[PBE0@PBE] zinc-blende SiGe (F-43m), (110) surface, 9.8 Å film, hydrogen-capped: calculated minimum vertical band gap = 2.315 eV
[r2SCAN] LuAgSe₂ (#19): calculated minimum vertical band gap = 1.599 eV